First-principles data

ordered Na0.125Li0.875 (Im-3m) was studied in DFT-HSE06, where its V/N equals 22.7 A^3/atom.

Within DFT-r2SCAN, ZrMo2B4 (Immm) is found to have a V/N of 10.3 A^3/atom.

Within MACE-MPA-0 (machine-learned potential), intermetallic NiCu2 (P-3m1) is found to have a V/N of 11.5 A^3/atom.

manganese rhodium iridium silicide (MnRhIrSi) (F-43m) was studied in PET-OMat-S (machine-learned potential), where its V/N equals 13.5 A^3/atom.

intermetallic CaIrSn (P4/nmm) was studied in DFT-r2SCAN, where its V/N equals 23.2 A^3/atom.

Within SevenNet-0 (machine-learned potential), barium lanthanum tin oxide (BaLa2SnO6) (P21/c) is found to have a V/N of 16.9 A^3/atom.

Y2Pt2Sn (P4/mbm) was studied in DFT-PBEsol, where its V/N equals 21.4 A^3/atom.

Within DFT-HSE06, InAl4N2P3 (R3m) is found to have a V/N of 17.2 A^3/atom.